DFT results

Within r2SCAN+rVV10, a single Co adatom on Cu(100) with Ga in a quarter of its top layer (remark: the added element's arrangement is assumed) is found to have an energy change on exchange with a surface atom of -0.318 eV.
a silicon adatom on tungsten (100) was studied in r2SCAN+rVV10 (remark: the slab's magnetism may be an artefact), where its energy change on exchange with a surface atom equals 1.799 eV.
Within r2SCAN+rVV10, Ti/Al(111) (single adatom, 1.5% biaxial tensile strain) is found to have an energy change on exchange with a surface atom of -1.881 eV.
Within r2SCAN+rVV10, a rhodium adatom on molybdenum (211) (remark: the program warned about an electronic state; the slab's magnetism may be an artefact) is found to have an energy change on exchange with a surface atom of 0.994 eV.
an isolated W adatom on a pseudomorphic Ru monolayer on Pt(111) was studied in DFT (PBEsol) (remark: the adatom is metastable, as it's lower once it enters or rearranges the surface; the added element's arrangement is assumed), where its energy change on exchange with a surface atom equals -0.973 eV.